Computed values

HSE06 predicts that NaCuTe (#187) has a calculated band-gap energy of 1.12 eV.
rev-vdW-DF2 predicts that HgTaS2 (#194) has a heat of formation of -0.84 eV atom⁻¹.
r²SCAN+rVV10 predicts that Na2Te5 (P-1) has a heat of formation of -0.46 eV atom⁻¹.
r²SCAN+rVV10 gives SbTeI (#12) a density ρ of 5.84 g/cc, a decomposition energy ΔEd (compound minus competing phases) of -27 meV/atom and a cohesive energy Ec of 2.51 eV atom⁻¹. As measured, SbTeI (orthorhombic) has a density of 5.96 g/cm³ (X-ray density).
r²SCAN predicts that ordered Na0.5Li0.5CaCl3 (#146) has a density ρ of 2.16 g/cc, a decomposition energy ΔEd (compound minus competing phases) of 14 meV/atom and a cohesive energy Ec of 3.92 eV atom⁻¹.
r²SCAN gives Ni3CdGaS2 (#166) a maximum local moment m_max of 0.29 μB, a saturation magnetization of 0.00 T, an abs((N_↑ − N_↓)/(N_↑ + N_↓)) at EF of 0.0 % and a min(E_non-FM) − EFM of -8.1 meV per magnetic atom.
r²SCAN predicts that Na2Sb(AsF6)F6 (R-3) has a low-frequency dielectric constant of 3.6.
r²SCAN predicts that LuThRh8B8 (#115) has a bulk modulus of 248 GPa.
r²SCAN predicts that LiCu2Al (#225) has a root mean square Fermi velocity of 11.76 10⁵ m/s.
linear response in PBEsol predicts that AcCuO3 (#221) has an electron-phonon coupling constant λ of 0.27.
a calculation of effective masses (r²SCAN on HSE06's structure, without spin-orbit coupling) predicts that Li8HfO6 (#148) has a mh* along the lightest direction of 1.70 m_0, a hole effective mass in the heaviest direction of 3.90 m_0, a splitting between the top two valence bands at the VBM of 0.05 eV, a smallest splitting between the lowest and next conduction bands near the conduction band minimum of 0.14 eV and a closest approach in energy of the top valence band to the next lower band around the VBM of 0.00 eV.
r²SCAN gives LiBaCl3 (#63) an atomic volume of 24.7 Å^3/atom.
r²SCAN gives SrZn2O3 (#36) a high-frequency dielectric constant ε∞ of 3.78, a minimum optical phonon frequency at q = 0 of 80 cm⁻¹, a max. Gamma-point phonon frequency (incl. LO/TO splitting) of 575 cm⁻¹ and a mean polar phonon frequency of 244 cm⁻¹.
r²SCAN+rVV10 gives Hf4C3Cl2 (#164) a magnetic moment of 0.00 μ_B/atom.
r²SCAN+rVV10 predicts that CsRb2Ag3Sb2 (#160) has a heat of formation of -0.38 eV atom⁻¹.
r²SCANh gives KMnSb (#63) a band gap calculated with the r2SCANh hybrid functional of 1.69 eV and a r²SCANh direct–fundamental gap difference of 0.00 eV.